KYbS2(10-11) (space group #166) (outermost layer a half layer of K, subsurface S) was studied in r²SCAN, where its mean in-plane tensile surface stress equals 0.4 N/m.
The (001) surface of HoNiAl2 (space group Cmcm) (ending in Al over HoNi) was studied in r²SCAN, where its mean in-plane tensile surface stress equals 1.2 N/m.
Within r²SCAN, the (100) face of tungsten diphosphide (WP2) (space group #36) (outermost layer WP2, subsurface WP2) is found to have a work function of 4.78 eV.
Li on the Sr site in Sr2(NO3)(OH)3 (space group #189) (assuming phase equilibrium with the bulk decomposition products) was studied in r²SCAN with HSE06 band edges (remark: further charges may be stable), where its formation energy at the VBM for charge state +1 equals 3.20 eV, its formation energy at the VBM for charge state 0 equals 2.48 eV and its formation energy at the VBM for charge state -1 equals 4.38 eV.
Within HSE, MgHf2O5(001) (space group #63) (outermost layer MgO, subsurface O, from the bulk band edges) is found to have a VBM depth below vacuum of 6.69 eV.
BaMoOF4(010) (space group #57) (outermost layer 3 F, subsurface Ba, from the bulk band edges) was studied in r²SCAN+U, where its VBM depth below vacuum equals 4.78 eV.
As2S3O12(10-2) (space group #14) (outermost layer O, subsurface a half layer of O and O) was studied in r²SCAN+rVV10, where its calculated band gap at the surface equals 4.83 eV.
A Ti-on-Ga antisite in Ga4TiO8 (space group #12) (4i Wyckoff site with reduced coordinates (0.24, 0, 0.64)) was studied in HSE (remark: further charges may be stable), where its (+1/0) donor level above the valence band equals 3.68 eV and its (+1/0) donor level below the conduction band equals 0.58 eV.
Within r²SCAN, the complex formed by Lu on the Hf site and Ta on the Hf site in monoclinic hafnia is found to have a (0/-1) acceptor level above the valence band of 4.07 eV and a (-1/-2) double acceptor level above the valence band of 4.55 eV.
BaMnB2O5(11-1) (space group #14) (outermost layer a half layer of Ba, subsurface O) was studied in r²SCAN+U, where its surface energy equals 0.60 J/m².
Interstitial H in Li3TlTiS4 (space group #215) (Δμ at the growth limit of lowest defect ΔHf) was studied in r²SCAN+rVV10 with HSE06 band edges, where its formation energy at the VBM for charge state +1 equals -0.29 eV, its formation energy at the VBM for charge state 0 equals 2.15 eV and its formation energy at the VBM for charge state -1 equals 4.37 eV.
Within r²SCAN with HSE06 band edges, a Tm-on-U antisite in Tm6UO12 (space group #148) (remark: further charges may be stable) is found to have a ZPL energy for electron capture by the -2 charge state of 2.18 eV, a lattice relaxation energy for electron capture by the -2 charge state of 1.01 eV, a ⟨ħω⟩ (e⁻ capture, initial q = -2) of 46 meV, a lower bound on the Huang–Rhys factor S for electron capture in charge state -2 of 22.1, a classical activation energy for non-radiative electron capture by a centre of charge -2 of 0.34 eV and an Eem (radiative e⁻ capture, initial charge -2) of 1.17 eV.
Within r²SCAN, the (30-1) surface of Cd2OS (space group Cm) (ending in CdOS (out of CdO2S2) over Cd, from the bulk band edges) is found to have a VBM depth below vacuum of 6.22 eV.
Within r²SCAN+rVV10 with HSE06 band edges, Se vacancy in ScSiSe3 (space group R-3) is found to have a free-to-bound emission linewidth at 300 K (electron capture in charge state +1) of 0.46 eV.
MgCuAs(100) (space group #129) (outermost layer a half layer of MgCuAs, subsurface MgCuAs, from the bulk band edges) was studied in HSE, where its electron affinity equals 3.84 eV.
CaZn2P2(10-12) (space group #164) (outermost layer P, subsurface Zn) was studied in r²SCAN, where its mean in-plane tensile surface stress equals 0.2 N/m.